crystal	space group	case	theory	remark	Voronoi spin population of the atom [electrons]
monoclinic HfO2	P21/c	In on Hf's site next to Ti on Hf's site, charge 0, spin 1/2, about C1 symmetry, nucleus: Hf with 7 O at 2.03 to 2.24 Å, 3.94 Å from the atom with the most spin	r2SCAN on HSE06 geometries	a lower, rearranged state exists	-0.001